Ba3Lu4O9 (R32, rhombohedral) by SevenNet-l3i5 (machine-learned potential) => polycrystalline shear modulus in the Voigt-Reuss-Hill approximation 56.10 GPa, Young's modulus E in the Hill approximation 143.3 GPa, elastic tensor component C11 196.8 GPa, elastic tensor component C12 75.99 GPa, elastic tensor component C13 50.32 GPa, elastic tensor component C33 217.7 GPa
Mg4RhNi (P4/mmm, tetragonal) by PBEsol => polycrystalline shear modulus in the Voigt-Reuss-Hill approximation 43.18 GPa, Young's modulus E in the Hill approximation 106.2 GPa, elastic tensor component C11 130.7 GPa, elastic tensor component C12 53.96 GPa, elastic tensor component C13 48.35 GPa, elastic tensor component C33 66.50 GPa
ScSbO4 (P2/c, monoclinic) by PBEsol => polycrystalline shear modulus in the Voigt-Reuss-Hill approximation 83.05 GPa, Young's modulus E in the Hill approximation 214.5 GPa, isotropic Poisson ratio (VRH) 0.292, vL (polycrystal) 7.175 km/s, aggregate shear-wave velocity VS 3.892 km/s
TaCuGa2 (P4/mmm, tetragonal) by PET-OMAD-S (machine-learned potential) => polycrystalline shear modulus in the Voigt-Reuss-Hill approximation 65.42 GPa, Young's modulus E in the Hill approximation 169.6 GPa, elastic tensor component C11 204.8 GPa, elastic tensor component C12 103.7 GPa, elastic tensor component C13 101.8 GPa, elastic tensor component C33 224.0 GPa